DFT results

Formula; Symmetry; Method; Remark; Enthalpy of formation [eV per atom]
Sr4Ir2CdIn3; Cm, No. 8; optB88-vdW; doubtful: it includes the strain energy of another functional's geometry; -0.37
Hf4VC5; I4/mmm, No. 139; r²SCAN; -; -0.94
Hf5ZrS3; R3, No. 146; AM05; doubtful: it includes the strain energy of another functional's geometry; -1.04
TaW8; I4/mmm; TM; doubtful: it includes the strain energy of another functional's geometry; -0.05